Simulation summary

formula & symmetry & case & functional & remark & electron affinity [eV] & measured \\
\hline
Na2PdCl6 & R-3 & sheet, 4 layers & HSE06+D3 & - & 5.8 & - \\
BaSnO$_{3}$ (barium metastannate) & C2/c, No. 15 & (001) surface, 11.0 Å film & r2SCAN meta-GGA & - & 2.4 & BaSnO3 (Pm-3m): electron affinity 3.91 eV \\
delta-lithium metaaluminate & - & (110) surface, 9.6 Å film & DFT-LDA & - & 2.3 & - \\
InGaSSe$_{2}$ & R3m, No. 160 & ultrathin sheet, 2 layers & HSEsol & doubtful: the run may have ended in a false, metastable or unconverged electronic or spin state & 3.8 & - \\
CdAl$_{4}$Sb$_{4}$S & R3m, No. 160 & (11$\bar{2}$0) surface, 6.5 Å film & mBEEF & - & 4.8 & - \\
Ca2MgO3 & P-3m1 & (11-20) surface, 9.7 Å film & r2SCAN meta-GGA & - & 1.1 & - \\
K$_{3}$Na$_{2}$I$_{5}$ & Immm, No. 71 & (100) surface, 9.5 Å film & r2SCAN meta-GGA & - & 1.6 & - \\
CsAsH & C2/m & (010) surface, 8.5 Å film & MS0 & - & 2.2 & - \\
YAsO & Imm2, No. 44 & (100) surface, 3.9 Å film & DFT-LDA & - & 3.7 & - \\
Cd2CuP2O8 & P-1 & (001) surface, 19.5 Å film & TM & - & 5.1 & - \\
CeCuOS & P4/nmm, No. 129 & (100) surface, 3.8 Å film & vdW-DF2 & - & 3.8 & - \\
Na4CdAs2 & R-3m & (11-20) surface, 10.2 Å film & DFT (PBEsol) & - & 3.1 & - \\
CuBSSe & Cc, No. 9 & (010) surface, 3.6 Å film & PBEsol+D3(BJ) & - & 3.9 & - \\
P$_{4}$N$_{6}$O & Pnnm, No. 58 & (010) surface, 6.9 Å film & HISS & - & 3.6 & - \\
Rb$_{2}$HgGeSe$_{4}$ & I$\bar{4}$, No. 82 & (100) surface, 15.5 Å film & r2SCAN meta-GGA & - & 3.8 & - \\
Sn3Ge2Si & I-4m2 & (100) surface, 8.6 Å film, hydrogen-capped & DFT (PBEsol) & - & 3.7 & - \\